[LAK on r2SCAN geometries] a-InGaZnO4 (low density, 5.53 g/cc), O atom (bonded to 1 In, 1 Ga and 1 Zn; 1.94 Å from the defect) at interstitial H (charge -1; as a hydroxyl; nearest metals Ga at 2.4 Å, In at 2.8 Å, In at 2.8 Å, Ga at 2.9 Å and Zn at 2.9 Å) (remark: such values missed their lab check; a learned potential made the glass; it may ionize in a larger cell; metals trap two of the electrons, and in HSE06 such forms are almost never as stable as charge +1; includes a lasting rearrangement of the glass): ¹⁷O quadrupole coupling constant (C_Q) = 4.42 MHz